Calculated properties

hydrogenated amorphous SiCN with 21 atomic percent hydrogen (simulated as Si46N32C26H28), one HF molecule by PBE0-D3(BJ) on r2SCAN+rVV10 geometries (remark: not checked against measurements; the glass is a bond-switching model; for the intact gas, which may also react with the glass) → solution energy at the most stable site (relative to the free gas, negative if bound, median of 5 cells) -0.65 eV
organosilicate glass (SiCOH) with two methyl groups to three Si (modelled as Si27C18O45H54), one H2 molecule by rev-vdW-DF2 on r2SCAN+rVV10 geometries (remark: not checked against measurements; the glass is a bond-switching model) → solution energy at the most stable site (relative to the free gas, negative if bound, median of 5 cells) -0.12 eV
low-density amorphous SiO2, one CO molecule by r2SCAN+rVV10 (remark: not checked against measurements; the glass is a bond-switching model) → solution energy at the most stable site (relative to the free gas, negative if bound, median of 5 cells) -0.29 eV, E_sol + ΔZPE (lowest-energy site, free-gas reference, negative if bound, median of 5 cells) -0.27 eV
hydrogenated amorphous silicon nitride (SiN:H) with 20% H (modelled as Si44N62H26), one N2 molecule by r2SCAN on r2SCAN+rVV10 geometries (remark: not checked against measurements; the glass is a bond-switching model; for the intact gas, which may also react with the glass) → solution energy at the most stable site (relative to the free gas, negative if bound, median of 5 cells) 0.40 eV
amorphous SiBCN with 8 at.% H (Si28B24N54C8H10 model), one N2 molecule by r2SCAN+rVV10 (remark: not checked against measurements; the glass is a bond-switching model; for the intact gas, which may also react with the glass; in some cells counted from a lower form of the glass) → solution energy at the most stable site (relative to the free gas, negative if bound, median of 5 cells) -0.34 eV, E_sol + ΔZPE (lowest-energy site, free-gas reference, negative if bound, median of 5 cells) -0.31 eV
organosilicate glass (SiCOH) with CH3/Si = 1/3 (Si30C10O55H30 model), one NO molecule by r2SCAN on r2SCAN+rVV10 geometries (remark: not checked against measurements; the glass is a bond-switching model; the search can miss sites where the gas takes an electron or reacts; in some cells a lower site may be missing) → solution energy at the most stable site (relative to the free gas, negative if bound, median of 5 cells) -0.11 eV
amorphous SiOCN with 11 at.% H (Si40O40N18C10H14 model), one H2 molecule by PBE0-D3(BJ) on r2SCAN+rVV10 geometries (remark: not checked against measurements; the glass is a bond-switching model) → solution energy at the most stable site (relative to the free gas, negative if bound, median of 5 cells) -0.16 eV